Pt(111) (clean surface), bis(cyclopentadienyl)ruthenium adsorbed, 1.07 nm² cell | r2SCAN+rVV10 (remark: crowded by its periodic images; its electronic state is in doubt; the adsorbed molecule has a nearly broken bond) | shortest distance from the molecule's Ru to the surface's Pt: 2.50 Å | shortest distance from the molecule's C to the surface's Pt: 2.07 Å | elongation of the molecule's most stretched Ru-C bond on adsorption: 109 % | net Bader charge of the adsorbed molecule: 0.52 e
rhodium in place of an palladium atom in amorphous Pd80Si20, mean over sites | RPBE on r2SCAN geometries (remark: the same calculation in r2SCAN missed its lab check; a learned potential made the glass; other atoms move most in some hops; some hops don't start from their lowest state; some hops differ from the host atom's; only 2 sites gave a value; sites were chosen for an easy hop of the host's atom) | activation energy of the vacancy hop relative to Pd's own (barrier difference less binding): 0.05 eV
amorphous SiO2 with 4.1 OH per 100 Å² of surface, reaction [C2H3O2]* + HfCp2Me2 → Me* + [C2H3O2]Hf(C5H5)2Me (HfCp2Me2 = bis(cyclopentadienyl)dimethylhafnium) at a full inhibitor layer of acetic acid (bound by AcOH + OH* → C2H3O2* + H2O; 3.4 per nm²), 1.45 nm² cell | r2SCAN+rVV10 (remark: not checked against measurements; one patch of a glass that a learned potential made; the slab has a lower form) | reaction energy (from the separated reactants to the adsorbed products): -1.68 eV
interstitially incorporated O2 molecule in amorphous indium-zinc oxide (In:Zn molar ratio of 1:1), at a site beside a void where it rests at charge 0 as a triplet O2 molecule, with O bonded to no metal, and O bonded to no metal | DD-PBE0 (remark: a learned potential made the glass; not checked against measurements, and a related check on crystals missed; one site in one model) | transition level below conduction band (0/-2): 0.52 eV | transition level below conduction band (0/-1): 0.77 eV | transition level below conduction band (-1/-2): 0.28 eV
CCHCHCHO* on W(110) | r2SCAN+rVV10//rev-vdW-DF2 (remark: the same calculation in rev-vdW-DF2 missed its lab check) | formation energy (against CH4(g), H2O(g) and H2(g)): 2.51 eV
bare anatase TiO2(101), Hf atom (in C6H18HfN3; bonded to 3 N, and to 3 O of the surface) of the adsorbed product of the step Hf(NMe2)4 → Hf(NMe2)3* + NMe2*, coverage 0.86 per nm² | PBEsol ΔSCF on r2SCAN+rVV10 geometries (remark: not checked against measurements; the product may have lower forms; less sure for a transition metal in a compound) | core-level Hf 4f7/2 binding-energy shift (relative to Hf bonded to 4 N in gaseous Hf(NMe2)4): 1.47 eV
vapor-phase elimination of atomic Br from AlFBr to give AlF | CCSD(T)//ωB97X-D3(BJ) (remark: not checked against measurements) | bond dissociation energy at 0 K: 2.16 eV
Si2N2O (Cmc21), Al migration by the interstitial mechanism, path: the lowest for long-range travel along one line, charge +1 | DFT (r2SCAN) (remark: not checked against measurements) | lowest principal value of the saddle's elastic dipole less the ground state's orientation average (positive if it expands the crystal): -6.7 eV | middle principal value of the saddle's elastic dipole less the ground state's orientation average (positive if it expands the crystal): -0.3 eV | highest principal value of the saddle's elastic dipole less the ground state's orientation average (positive if it expands the crystal): 5.2 eV
dissociation of adsorbed RuCl3 into adsorbed RuCl2 and Cl on Ru(0001) | optB88-vdW//rev-vdW-DF2 (remark: the same calculation in rev-vdW-DF2 missed its lab check; no saddle, as the path falls straight to the products; the top lies below the separated reactants or products) | energy of the proposed path's top above the adsorbed reactant: -0.07 eV
free-standing (100) slab of polar orthorhombic (Pca21) ZrO2 with 6 cation layers, polar axis c, 1×2 cell, bare, doped with 2 Y for Zr and 1 O vacancy per 51 Å² cell, dopants in the outermost cation layer | one-shot HSE06 on r2SCAN+rVV10 orbitals and geometries (remark: not checked against measurements; the doped film is only metastable) | solution energy (taking up bixbyite Y2O3 and giving off monoclinic ZrO2): 0.285 eV per Y
wurtzite-structure GaN with 8.33% of its cation sites occupied by Sc, (0001) film at -1% biaxial strain, one quasi-random Ga44Sc4N48 cell | HSE06 on r2SCAN+rVV10 geometries (remark: this method missed its lab check) | computed band gap (counting any defect levels): 3.5 eV
InGaZnO4 (amorphous, quench rate = 270 K/ps), O atom (bonded to 2 In and 1 Ga; 3.02 Å from the defect) at interstitial H (charge +1; as a hydroxyl; nearest metals Ga at 2.6 Å, Zn at 2.7 Å, In at 2.7 Å, In at 3.0 Å and In at 3.0 Å) | DFT (r2SCAN) (remark: not checked against measurements; a learned potential made the glass; includes a lasting rearrangement of the glass; without the cell's charged background, about 0.2 eV higher per unit of positive charge; with the core hole its sign may differ) | initial-state O 1s binding-energy shift (relative to its element's mean in the defect-free film): 0.35 eV | initial-state O 1s binding-energy shift (relative to the same atom without the defect): -0.11 eV